## Sr₃ZnGe₂O₈ (P-3m1, no. 164)
r2SCAN meta-GGA results
electron density of states mass: 0.37 m_e
effective density of conduction states at 300 K: 5.6e+18 per cm³
distance to the next conduction band: 2.29 eV
hole mass: 1.9 m_e
hole density of states mass: 6.7 m_e
effective density of valence states at 300 K: 4.4e+20 per cm³